Computed values

Task: estimate the BEEF-vdW result for monoclinic Hf5C4N (100) [C2/m] (thickness t = 4.7 Å) (remark: doubtful: it includes the strain energy of another functional's geometry).
Answer: surface energy 4.20 J/m2

Task: estimate the DFT (PBEsol) result for monoclinic AuCu2In4 (100) [C2/m] (thickness t = 3.6 Å).
Answer: surface energy 0.94 J/m2

Task: estimate the DFT (PBEsol) result for tetragonal Sc5RhPd4 (110) [P4/mmm] (thickness t = 9.2 Å).
Answer: surface energy 1.39 J/m2

Task: estimate the HISS result for orthorhombic Cd3Zn2S3Se2 (100) [Imm2] (thickness t = 8.1 Å) (remark: doubtful: it includes the strain energy of another functional's geometry).
Answer: surface energy 0.40 J/m2

Q: What does r2SCAN+SOC give for the (100) surface of SrPtGa3 [I4mm] (6.5 Å film) (remark: doubtful: it includes the strain energy of another functional's geometry)?
A: The surface energy is 0.98 J/m2.

Q: What does DFT (PBEsol) give for tetragonal LaNiBN (100) [P4/nmm] (thickness t = 7.4 Å)?
A: The surface energy is 1.75 J/m2.

Task: estimate the PET-MAD-S 1.6+D3(BJ) (machine-learned potential) result for the (10-11) face of hexagonal WN2 (tungsten dinitride) [P6_422] (thickness t = 15.8 Å).
Answer: surface energy 1.59 J/m2

Q: What does DFT (r2SCAN) give for the (10-10) surface of RuIr [P-3m1] (9.4 Å film)?
A: The surface energy is 2.99 J/m2.

Task: estimate the DFT (r2SCAN) result for the (001) surface of RbHgBr3 [C2/m] (10.2 Å film).
Answer: surface energy 0.09 J/m2

Q: What does hybrid DFT (HSE06) give for orthorhombic Au3In (001) [Pmmn] (thickness t = 20.5 Å) (remark: doubtful: it includes the strain energy of another functional's geometry)?
A: The surface energy is 0.63 J/m2.

Q: What does OFR2 give for rhombohedral SrNiAl2 (11-20) [R-3m] (thickness t = 10.4 Å) (remark: doubtful: it includes the strain energy of another functional's geometry)?
A: The surface energy is 1.14 J/m2.

Task: estimate the PET-MAD-S 1.6 (machine-learned potential) result for L12 NbIr3 (311) (thickness t = 4.7 Å).
Answer: surface energy 3.20 J/m2